[r2SCAN] 8H-ZnS (space group P63mc), I substituting for S (site 1 of 4), 1 in 32: cell length a = 3.826 Å, c-axis lattice parameter = 25.11 Å, average nearest-neighbor distance at the 4-coordinate dopant site = 2.864 Å, relative change in volume per atom = 1.625 %
[HSE06+D3] Hf3TiSe8 (space group P2/m): cell length a = 8.945 Å, unit-cell edge length b = 3.692 Å, c-axis lattice parameter = 8.979 Å, mass per unit volume = 6.806 g/cc, average nearest-neighbour interatomic distance = 2.612 Å, lattice angle β of the conventional cell = 90.83 degrees
[r2SCAN] Pd2NiAu (space group #123): cell length a = 2.827 Å, c-axis lattice parameter = 7.302 Å, mass per unit volume = 13.33 g/cc, average nearest-neighbour interatomic distance = 2.628 Å, shortest interatomic contact = 2.561 Å
[r2SCAN] Ti3Nb2C4 (space group C2/m), B substituting for C (next to 1 Nb and 5 Ti), 1 in 12: cell length a = 10.26 Å, unit-cell edge length b = 3.122 Å, c-axis lattice parameter = 7.561 Å, average nearest-neighbor distance at the 6-coordinate dopant site = 2.208 Å, relative change in volume per atom = 0.932 %
[r2SCAN] A15 V3Al, ruthenium substituting for aluminum, 1 in every 8 substituted: cell length a = 4.776 Å, average nearest-neighbor distance at the 12-coordinate dopant site = 2.655 Å, relative change in volume per atom = -0.675 %
[r²SCAN+D3(BJ)] ordered Hf0.8Zr0.2S0.4Se1.6 (space group #156): cell length a = 3.732 Å, c-axis lattice parameter = 30.68 Å
[r²SCAN+D3(BJ)] TiSe5 (space group #63): cell length a = 3.562 Å, unit-cell edge length b = 13.42 Å, c-axis lattice parameter = 12.14 Å
[r2SCAN] 2H delafossite copper aluminum dioxide, titanium substituting for aluminum, 1 in every 18 substituted: cell length a = 2.859 Å, c-axis lattice parameter = 11.30 Å, average nearest-neighbor distance at the 6-coordinate dopant site = 2.017 Å, relative change in volume per atom = 1.068 %
[PBEsol] NiWO4 (space group P2/c), Fe substituting for Ni, 1 in 4: cell length a = 4.564 Å, unit-cell edge length b = 5.628 Å, c-axis lattice parameter = 4.920 Å, average nearest-neighbor distance at the 6-coordinate dopant site = 2.027 Å, relative change in volume per atom = 1.019 %
[r2SCAN] MgZr3Ni8 (space group #8): cell length a = 8.393 Å, unit-cell edge length b = 4.846 Å, c-axis lattice parameter = 8.422 Å
[r2SCAN] MgCd2HgSe4 (space group Pmm2): cell length a = 4.323 Å, unit-cell edge length b = 8.612 Å, c-axis lattice parameter = 6.096 Å
[r2SCAN] CoSi4 (space group I4/mmm), In substituting for Si, 1 in 20: cell length a = 3.753 Å, c-axis lattice parameter = 10.18 Å, average nearest-neighbor distance at the 8-coordinate dopant site = 2.679 Å, relative change in volume per atom = 2.913 %